Calculated properties

Compound, Space group, Case, Method, Remark, Result
O vacancy near the interface of monoclinic HfO₂(001) on amorphous SiO₂, -, at a depth of 0.8 Å in monoclinic HfO₂ from interface 2, hybrid DFT (HSE06), one site in one model; a lower state of another sort isn't counted; this method missed its lab check, transition level above valence band of monoclinic HfO2 (+2/+1) 3.65 eV
ordered Hf₀.₅Zr₀.₅O₂, Pc, "complex of a substitutional La impurity at the Zr site and the O vacancy, ordered alloy, lowest-energy configuration for each charge state", hybrid DFT (HSE06), the supercell may bias an open shell's anisotropy; not checked against measurements, lowest principal value of the elastic dipole (positive if it expands the crystal) (charge 0) 9.0 eV; middle principal value of the elastic dipole (positive if it expands the crystal) (charge 0) 11.8 eV; highest principal value of the elastic dipole (positive if it expands the crystal) (charge 0) 13.3 eV
interstitial oxygen near the interface between amorphous Al₂O₃ and bixbyite In₂O₃(001), -, "7.5 Å into the bixbyite In2O3 from interface 1, bonded to 1 In + 2 O at charge +2, bonded to 4 In at charge -2, Fermi level at the VBM of bixbyite In2O3, against O2 molecules", hybrid DFT (HSE06), one site in one model; not checked against measurements, formation energy (charge +1) 0.63 eV; formation energy (charge 0) 1.75 eV
aqueous-phase TS2 for Si-C bond dissociation of the organosilicate low-k dielectric cluster Si(OH)₃-CH₃ by OH⁻, -, "6 further explicit waters, etchant at 1 mol/L, associative path; at this point: Si-C breaks and H transfer", B3LYP-D4/C-PCM, -, Si-C distance (bond to the leaving group) 2.733 Å; magnitude of the imaginary frequency 387 cm-1